Calculated properties

Within EAM (force field), Ti2Ag5Au intermetallic (Cmmm) is found to have a volume of 17.3 Å³ per atom.
Within GGA-PBEsol, the zirconium gallium silicide Zr2GaSi2 (C2/c) is found to have a density of states within about 0.2 eV of the Fermi level of 0.474 states/eV per atom, a shear modulus (Hill average) of 59.34 GPa, a Young's modulus (Hill average) of 155.8 GPa, a Poisson's ratio (Hill average) of 0.313, a longitudinal speed of sound in a polycrystal of 5.948 km/s and a transverse speed of sound in a polycrystal of 3.106 km/s.
the lutetium aluminum oxide LuAlO3 (Imma) was studied in GGA-PBEsol, where its elastic Debye temperature equals 536.1 K.
BaCaAg2Te2F2 (P4mm) (at 2 GPa) was studied in GGA-PBEsol (remark: without LO-TO splitting), where its highest zone-center phonon frequency equals 262 cm⁻¹.
Within r2SCAN+D3(BJ), SbSF (Pnma) is found to have a density of 5.106 g/cm³, a mean distance to the nearest neighbour of 2.367 Å, a lattice constant a of 6.893 Å, a lattice constant b of 3.766 Å, a lattice constant c of 8.660 Å and a mean distance from Sb to its 6 nearest neighbours of 2.575 Å.
Within GGA-PBEsol, the titanium tantalum niobium nitride Ti2TaNbN4 (P3m1) is found to have a lowest optical phonon at the zone centre (negative if imaginary) of 65.71 cm⁻¹.
SrClI (P4/nmm) (on the lattice of SrBrI) was studied in evGW0@r2SCAN, where its theoretical smallest direct gap equals 6.220 eV.
Within MN12-SX, 4H-SiC (P6_3mc) (+3% (10-10) biaxial strain, out-of-plane dimension fixed) is found to have a theoretical smallest direct gap of 4.305 eV. In experiments on unstrained SiC (cubic, F-43m), the smallest direct gap is 6.0 eV (300 K).
Pd2CuIn intermetallic (I4/mmm) was studied in r2SCAN+rVV10, where its volume equals 15.0 Å³ per atom.
CuPO4 (I-4) was studied in r²SCAN (remark: without LO-TO splitting), where its highest zone-center phonon frequency equals 983 cm⁻¹.
the lead silicide PbSi3 (Fmm2) was studied in vdW-DF2, where its theoretical band gap equals 0.00 eV.
Sr3Be3SbAs2H3 (R3) was studied in HISS+SOC, where its longitudinal speed of sound in a polycrystal equals 5.242 km/s, its transverse speed of sound in a polycrystal equals 3.277 km/s and its elastic Debye temperature equals 417.1 K.
the palladium selenide PdSe2 (P2_1/c) (+2% (001) biaxial strain, out-of-plane dimension fixed) was studied in optB88-vdW, where its lowest optical phonon at the zone centre (negative if imaginary) equals 59.68 cm⁻¹.
Within PBEsol+DMFT, the hafnium niobium titanium nitride HfNbTi2N2 (Pm) is found to have a largest lasting moment of a d shell in the paramagnet of 0.065 μB, a largest instantaneous moment of a d shell of 1.706 μB and a mass enhancement of the quasiparticles of 1.125.
Within WC, MgSiO3 post-perovskite (Cmcm) is found to have a theoretical band gap of 4.74 eV. In the lab, MgSiO3 (enstatite, Pbca) shows a band gap of 8.8 eV (300 K, normal-incidence specular reflectance).
KCaI2Br (P1) was studied in HSE, where its volume equals 43.1 Å³ per atom.
Within PET-MAD-S 1.6 (machine-learned potential), the strontium tin lead silicide Sr2SnPbSi (Pm) (keeping the Sr2SnSiGe lattice) (remark: without LO-TO splitting) is found to have a highest zone-center phonon frequency of 332 cm⁻¹.
the magnesium zinc oxide Mg5Zn2O7 (I4/mmm) was studied in HSE06+BSE, where its binding energy of the lowest direct exciton equals 0.522 eV, its energy of the lowest bright exciton equals 4.912 eV and its refractive index at 589 nm with excitons equals 1.856.
Within GGA-PBEsol, the iron lead fluoride FePbF6 (R-3) is found to have a net magnetic moment of 0.50 μB per atom.
Ca2Cl3F (Pmn21) was studied in r²SCAN, where its mean electronic relative permittivity equals 2.910 and its long-wavelength refractive index (mean over directions) equals 1.706.
CaAu2GaAl (I-4m2) was studied in r²SCAN, where its resistivity times mean free path, ρλ (along c) equals 13.79 10⁻¹⁶ Ω m².
Ga3Al2Bi5 (I-4m2) was studied in r²SCAN, where its density of states within about 0.2 eV of the Fermi level equals 0.033 states/eV per atom.
Within r2SCAN+SOC, HfWNb2C4 (Pmmm) is found to have a volume of 11.3 Å³ per atom.
the lead aluminum hafnium selenide PbAl2HfSe6 (R-3) was studied in r²SCAN, where its density equals 5.679 g/cm³, its mean distance to the nearest neighbour equals 2.618 Å, its lattice constant a equals 6.506 Å, its lattice constant c equals 21.86 Å and its mean distance from Al to its 3 nearest neighbours equals 2.558 Å.